With r2SCAN meta-GGA, we obtain for an unbroken C-O bond near the SiO2-on-4H-SiC(1-100) interface (0.4 Å into the amorphous SiO2 from interface 1, total charge 0, reaction: C-O + H2 → C-H + H-O) (remark: one path at one site in one model; may include a change elsewhere in the stack; not checked against measurements) a forward barrier of 2.39 eV, a reverse barrier of 3.98 eV and a reaction energy (final less initial state) of -1.58 eV.